First-principles data

* the first transition state in the aqueous cleavage of the Si-O bond of SiF3-OZr(OH)3 (a cluster model of a silicate of Zr) by H3PO4, 3 further explicit waters, etchant at 1 mol/L, associative path; at this point: Si-O forms: ωB97M-V/SMD//B3LYP-D4 bond order (Wiberg) of the Si–O linkage to the departing fragment 0.89, IAO net charge q(Si) of the central atom 2.06 e, IAO-derived partial atomic charge on the O being displaced -0.97 e, Wiberg bond index of the forming Si–O bond 0.13
* the aqueous cleavage of the In-O bond of In(OH)2(H2O)-OGa(OH)2(H2O) (a cluster model of an oxide of In, Ga, Zn or Sn, such as IGZO or ITO) by HCl, 3 further explicit waters, etchant at 1 mol/L, its parts already together, a path on which the metal first binds the new group: PBE0-D3(BJ)/SMD//B3LYP-D4 (remark: this method missed its lab check; the metal has fewer neighbors than in many solids, so may react far more easily than its film; the metal may hold too few waters; ωB97M-V's barriers on metals are below measured ones; forms with a further bridge, which can be much lower, were left out) largest free energy barrier at 25 °C measured from the reactants or any preceding minimum 30.3 kJ mol⁻¹, log10 of the per-bond transition state theory rate in s⁻¹ at 25 °C with 1 M preformed etchant complex 7.5